Simulation summary

## lanthanum stannate pyrochlore, C_O (next to 2 Sn), 1 out of 28
hybrid DFT (HSE06) results
remark: doubtful: two programs disagree under PBEsol
largest atomic spin magnetic moment: 1.178 μB